Computed values

r²SCAN+rVV10//rev-vdW-DF2 gives the CCHCHCCCO adsorbate on Ir(211) (remark: the same calculation in rev-vdW-DF2 missed its lab check) an E$_{form}$ (ref. CH$_4$(g), H$_2$O(g), H$_2$(g)) of 7.36 eV.

DD-PBE0 gives the F_O defect in melt-quenched amorphous InGaZnO$_4$ (quench rate: 270 K/ps) (at an O site originally bonded to Ga at 1.82 Å, In at 2.13 Å, In at 2.18 Å, Fermi level at the conduction band minimum, against ½F2 and ½O2) (remark: a learned potential made the glass; not checked against measurements; one site in one model) an E^f (q = +1) of -0.81 eV and an E^f (q = -1) of -0.54 eV.

ωB97M-V//r²SCAN+rVV10 gives the etch step (*Ge)2(*GeH)SiF + HF(g) → (*Ge)(*GeH)SiF2 + *GeH (HF breaking the Si-Ge back bond; Ge in place of three of the site's Si neighbours) on Si(100)-(2×1), with one H on each dimer atom (1.18 nm² cell) (remark: r2SCAN+rVV10 missed its lab check on barriers) an intrinsic activation energy (relative to the adsorbed reactant) of 1.68 eV, an E$_{TS}$ − E$_{separated}$ reactants of 1.32 eV and a reverse activation barrier, E$_a$,rev of 2.05 eV.

r²SCAN gives Mg on Zn's site next to interstitial H in wurtzite ZnO [P63mc] (charge +1, Cs symmetry, local vibrational mode: the 7th highest of 7 found about its light atoms, in a phonon gap) a mode kinetic energy fraction on the defect Mg of 0.33, a fraction of the mode's kinetic energy on a nearby Zn atom of 0.08, a mode kinetic energy fraction on O at 0.97 Å from the defect's H of 0.07, a mode kinetic energy fraction on O at 1.96 Å from the defect's Mg of 0.07, a mode kinetic energy fraction on O at 1.94 Å from the defect Mg atom (higher value of 2 such neighbors) of 0.04 and a kinetic energy distribution (KED) fraction for the more weakly contributing of 2 O atoms located 1.94 Å from the defect Mg of 0.03.

ωB97M-V//r²SCAN+rVV10 predicts that AsMe3 adsorbed on α-cristobalite SiO2(101) with 4.9 single silanols per nm² (coverage 0.61 per nm², intact) (remark: the same calculation in r2SCAN+rVV10 missed its lab check) has an electronic adsorption energy ΔE$_{ads}$, exothermic negative of -0.56 eV.

r²SCAN+rVV10 predicts that substitutional O on the N site at the 180° domain wall lying in the (21-30) plane of wurtzite AlN (an IDB* with a kink every 2½ cells, whose step moves those kinks, charge +1, one defect per 123 Å² of wall) (remark: not checked against measurements; uncorrected for its images' field, which can attract the wall) has a trapping energy of the defect at the domain wall, positive if attractive of 0.143 eV and a magnitude of the energy change of the defect from one domain to the other of 0.000 eV.

rev-vdW-DF2//r²SCAN+rVV10 predicts that the reaction MoF6 → MoF5* + F* at a full inhibitor layer of acetic acid (bound by AcOH → C2H3O2* + ½ H2; 7.4 per nm²), less one molecule per cell, on pristine W(110) (1.48 nm² cell) (remark: not checked against measurements; the adsorbed precursor is ionized, so this holds only at about one per cell) has an E$_a$ from the adsorbed state of 1.38 eV.

dielectric-dependent range-separated hybrid r²SCAN predicts that Pt vacancy (V_Pt) in an unsupported 1T-PtS$_2$ monolayer (remark: such values missed their lab check) has a charge-state transition level (2+/1+) referenced to the VBM of -0.17 eV, a charge-state transition level (2+/1+) under the CBM of 3.33 eV, a (+2/+1) charge transition level relative to the vacuum level of -7.44 eV, a charge-state transition level (1+/0) referenced to the VBM of 0.83 eV, a charge-state transition level (1+/0) under the CBM of 2.33 eV and a (+1/0) charge transition level relative to the vacuum level of -6.44 eV.

harmonic transition-state theory on RPBE//rev-vdW-DF2 predicts that the decomposition of chemisorbed or physisorbed N(CH$_3$)$_3$ to surface-bound CH$_3$N(CH$_2$)CH$_3$ and H on Al/Sc-terminated Al$_3$Sc(111) has a decadic logarithm of the forward rate coefficient in s⁻¹ at 200 °C of -0.2, a decadic logarithm of the forward rate coefficient in s⁻¹ at 300 °C of 2.1, a decadic logarithm of the forward rate coefficient in s⁻¹ at 400 °C of 3.7, a log10 k$_b$ (s⁻¹ per site, unit coverages) at 300 °C of 3.3 and a log10 of the probability of reaction per surface impingement from the gas at 300 °C of -13.2.

r²SCAN+rVV10//rev-vdW-DF2 predicts that atomic F adsorbed on Al/Ni-terminated NiAl(110) (remark: the same calculation in rev-vdW-DF2 missed its lab check on binding energies) has a Gibbs adsorption energy within the harmonic approximation at 200 °C and 10 Pa of -3.70 eV, a Gibbs adsorption energy within the harmonic approximation at 300 °C and 10 Pa of -3.51 eV and a Gibbs adsorption energy within the harmonic approximation at 400 °C and 10 Pa of -3.31 eV.

transition-state theory on HSE06-D3(BJ)//r²SCAN+rVV10 gives the reaction C2H4(g) → C2H4* (addition to dangling bonds; one C atom bonds to each site) at the two atoms of one dimer (bare Ge and bare Ge) on adsorbate-free Si(001)-(2×1) (2.36 nm² cell) (remark: r2SCAN+rVV10 missed its lab check on barriers) a log10(k/s⁻¹) from the adsorbed state at 800 °C of 10.6 and a log10(k/s⁻¹) from the adsorbed state at 1000 °C of 10.9.

ωB97X-D3(BJ) predicts that gaseous SiHMe(OEt)⁺ (singlet, cation of: ethoxohydrido(methyl)silicon) has a Si–H distance (center to ligand) of 1.471 angstrom, a Si–C distance (center to ligand) of 1.811 angstrom, a r(Si-O) of 1.561 angstrom, a carbon–silicon–hydrogen angle of 122 deg, a carbon–silicon–oxygen angle of 119 deg and a hydrogen–silicon–oxygen angle of 119 deg.

HSE06 on r²SCAN+rVV10 geometries predicts that a freestanding (010)-oriented HfO$_2$ thin film 6 cation layers thick, cut from the ferroelectric orthorhombic Pca2_1 phase (polar axis c, at -1.5% biaxial strain, bare) (remark: not checked against measurements; the k-mesh can miss a band edge) has an electron affinity E$_{vac}$ − E$_C$ (bulk E$_C$, avg. of both faces) of 2.58 eV.

scalar-relativistic Hartree-Fock gives a pair of neutral Cs and Hg atoms in vacuum (lowest electronic state found, relative to the separate atoms) (remark: not checked against measurements) an interaction energy ΔE$_{int}$ at 1.5 Å of 51.44 eV, an interaction energy ΔE$_{int}$ at 1.6 Å of 36.40 eV, an interaction energy ΔE$_{int}$ at 1.8 Å of 19.16 eV, an interaction energy ΔE$_{int}$ at 2 Å of 10.79 eV, an interaction energy ΔE$_{int}$ at 2.2 Å of 6.426 eV and an interaction energy ΔE$_{int}$ at 2.4 Å of 3.994 eV.

HSE06 (partly with r²SCAN force constants) + T-matrix and Boltzmann transport gives Fe in an interstitial position in zinc-blende aluminum arsenide (neutral, 2 unpaired electrons) (remark: the same calculation in r2SCAN missed its lab check; leaves out scattering by the defect's spin or reorientation) a phononic thermal conductivity at 300 K with 1 × 10¹⁷ defects per cubic centimeter of 100 W m-1 K-1, a k$_L$ (300 K, defect conc. 1e18 cm⁻³) of 98.7 W m-1 K-1, a lattice thermal conductivity (LTC) with 1 × 10^19 defects/cm^3 at T = 300 K of 88.4 W m-1 K-1, a κ$_{latt}$(300 K) at a defect concentration of 1×10²⁰ cm⁻³ of 51.8 W m-1 K-1 and a phonon thermal conductivity at 300 K and a defect density of 1 × 10²¹ cm⁻³ of 19.6 W m-1 K-1.

harmonic transition-state theory on rev-vdW-DF2 gives the reaction Ru(CH2CHCH2)2* + O* → Ru(CH2CHCH2)(CH2CHCH)* + OH* on Ru(0001) (remark: this method missed its lab check on barriers; a lower path, on which other bonds change too, may exist; the barrier may be far too high, as the path may not begin at the reactant's lowest pose) a log10 of the forward reaction rate per site in s⁻¹ at unit coverages and 200 °C of -2.9, a log10 of the forward reaction rate per site in s⁻¹ at unit coverages and 300 °C of 0.0, a log10 of the forward reaction rate per site in s⁻¹ at unit coverages and 400 °C of 2.1 and a log10 k$_b$ (s⁻¹ per site, unit coverages) at 300 °C of 0.9.

PBEsol predicts that tetragonal (P42/nmc) Hf0.5Zr0.5O2 with Ba on 3.12% of the cation sites and compensating vacancies on 1.56% of the O sites (clamped to the polar phase's (111) plane at -2% biaxial strain, in its own lowest orientation, one quasi-random Zr16Hf15BaO63 cell) (remark: the same calculation in r2SCAN+rVV10 missed its lab check; the tetragonal cell is distorted, and is tetragonal only on average) has a mean static relative permittivity at constant strain of 29.3, a static κ normal to the film at fixed strain, fourfold axis about 55° off the film normal of 28.2, a minimum principal value of the static relative permittivity tensor at fixed strain of 19.8, an intermediate principal low-frequency dielectric constant at constant strain, ionic plus electronic of 29.9 and a largest principal low-frequency dielectric constant, clamped (fixed strain) of 38.2.

r²SCAN gives a suspended 0.48 nm diameter [100]-oriented nanowire of cubic rhodium aluminide [Pm-3m] (4 atoms per repeat, as Al2Rh2, 300 K, current along the wire) (remark: not checked against measurements; magnetic here, unlike the bulk, perhaps spuriously) a ballistic conductance of 2.00 G₀, a ballistic conductance per unit cross-sectional area of 0.874 ×10¹⁵ S/m², a ballistic conductance per unit area normalised by its bulk value of 1.86, a CRTA conductivity divided by the bulk value at identical τ of 2.07 and a G↑/(G↑ + G↓) in the ballistic limit (↑ = majority spin) of 50 %.

optB88-vdW//rev-vdW-DF2 gives the CCCCC* fragmentation step giving CCC* + C2* on an Rh(111) slab (remark: the same calculation in rev-vdW-DF2 missed its lab check) an activation energy (E$_a$) relative to the adsorbed reactant state of 1.57 eV.

HSE06-D3(BJ)//r²SCAN+rVV10 predicts that the etch step *Ga + *AsH + HF(g) + HF(g) → *Ga-F + *AsH-H + HF(g) (HF splitting its H-F bond over Ga and AsH, with a second HF as the proton's relay) on GaAs(110), with one OH on each top Ga and one H on each top As (1.35 nm² cell) (remark: not checked against measurements; the surface is metastable, as it has a lower form) has a ΔE$_{co}$-ads of the two molecules prior to reaction (negative means binding) of -1.75 eV, an overall reaction energy, separated reactants to separated products of 1.10 eV and a reaction energy from the separated reactants to the adsorbed products, before desorption of 0.55 eV.

r²SCAN on r²SCAN+rVV10 geometries predicts that a surface N atom (bonded to 2 H and Si, and to Mo of the adsorbate; donating an H bond to N; level with the adsorbate-free surface's top heavy atom) beside the adsorbed product of the step Mo(CO)6 → Mo(CO)5* + CO on β-Si3N4(0001) with 6.0 NH2 and 6.0 NH per nm² (coverage 0.67 per nm²) (remark: the product may have lower forms) has a ground-state partial charge on N from Bader analysis of -1.61 e and a Bader charge of N with the core hole (hole charge included) of -1.46 e.

LAK on r²SCAN geometries gives a Zn atom (neighbours O at 1.96, 2.00, 2.00 and 2.02 Å; H at 1.76 Å; nearest metal Zn at 2.88 Å; 1.76 Å from the defect) at an O vacancy holding two H (charge +1; as two H on metals; the missing O was bonded to 2 In and 2 Zn; nearest metals Zn at 1.9 Å, In at 2.1 Å, In at 2.3 Å, Zn at 3.0 Å and Zn at 3.4 Å) in amorphous indium-zinc oxide (1:2 In:Zn) (remark: a learned potential made the glass; this form is never the stable one in HSE06) an integrated s spin density within the atom's PAW sphere of -0.008 electrons, a p spin population ρ$_p$ inside the atom's PAW sphere of -0.004 electrons and a d spin density integrated over the atom's PAW sphere of 0.081 electrons.

ωB97M-V/SMD//B3LYP-D4 predicts that the third transition state in the aqueous cleavage of the Ge-Si bond of Ge(SiH3)(OH)2-SiH3 (a cluster model of SiGe) by water (helped by F⁻) (3 further explicit waters, etchant at 1 mol/L, associative path; at this point: 2 H transfers) has an IAO partial charge of the central Ge of 1.30 e and an IAO-derived partial atomic charge on the Si being displaced of -0.11 e.

rev-vdW-DF2 predicts that the SiCl$_3$ adsorbate on Mo(111) (remark: some starts fell apart, so it may be short-lived) has a nearest surface Mo distance from adsorbate Cl of 2.63 angstrom, a nearest surface Mo distance from adsorbate Si of 2.35 angstrom and an intra-adsorbate Cl–Si bond length of 2.20 angstrom.

r²SCAN-D4//ωB97X-D3(BJ) gives the gas-phase ligand-exchange reaction SiHCl$_3$ + SiH$_3$N(CH$_3$)$_2$ → SiHCl$_2$N(CH$_3$)$_2$ + SiH$_3$Cl (remark: not checked against measurements) a H(products) − H(reactants) at 298 K of -24.7 kJ mol⁻¹.

DD-PBE0 on HSE06 geometries predicts that a P substitutional on Si in sinoite (disilicon dinitride oxide) (charge 0, spin 1/2, about C1 symmetry, nucleus: P with 1 O at 1.69 Å and 3 N at 1.70 to 1.81 Å, part of the defect and with the most spin) (remark: this charge is never the stable one) has a net spin within the atom's Voronoi cell of 0.467 electrons.

PBEsol predicts that Ge-doped polar orthorhombic (Pca2_1) Hf$_{0.5}$Zr$_{0.5}$O$_2$ with Ge on 6.25% of the cation sites and uncompensated vacancies on 3.12% of the O sites (stress-free, one quasi-random Hf15Zr15Ge2O62 cell, single domain, axis 1 the long one and 3 along the polarization as counted from fluorite) (remark: not checked against measurements; functionals disagree widely) has a piezoelectric constant e$_{33}$ of -1.61 C/m2.

ωB97M-V//ωB97X-D3(BJ) gives the gas-phase dissociative electron attachment e⁻ + toluene → Ph⁻ + CH3 (remark: not checked against measurements) a thermochemical onset at 0 K of 3.30 eV.

RPBE//rev-vdW-DF2 predicts that H atom transfer from adsorbed SiH$_2$ to the Si-terminated (112) surface of tetragonal MoSi$_2$, leaving SiH* (remark: the surface itself rearranges; no saddle, as the path falls straight to the products) has an activation energy along the proposed path, from the adsorbed reactant of 0.64 eV.

scalar-relativistic ωB97M-V gives a pair of neutral Si and Hf atoms in vacuum (lowest electronic state found, spin-unrestricted) (remark: unlike r2SCAN's) a net number of unpaired electrons at 0.5 Å of 2, a net number of unpaired electrons at 1.3 Å of 0.00, a net number of unpaired electrons at 1.6 Å of 0.00 and a net number of unpaired electrons at 2.2 Å of 2.

r²SCAN-D4/SMD//B3LYP-D4 with 12 explicit outer waters gives the solution-phase equilibrium SO$_3$²⁻ + [Zn(H$_2$O)$_6$]²⁺ ⇌ [Zn(SO$_3$)(H$_2$O)$_5$]⁰ + H$_2$O (solvent: water) (ligand, in any protonation state: sulfite) (remark: the same calculation in ωB97M-V/SMD missed its lab check; the method's mean absolute error on like measurements is 1.9 log units) a log10 K$_{assoc}$ at T = 25 °C of 6.0.

PBEsol predicts that antipolar orthorhombic (Pbca) Hf0.5Zr0.5O2 with La on 3.12% of the cation sites, Sc on 3.12% of the cation sites and compensating vacancies on 1.56% of the O sites (stress-free, one quasi-random Hf15Zr15LaScO63 cell) (remark: not checked against measurements) has an energy relative to the polar o-phase (Pca2_1) of -12.4 meV per formula unit.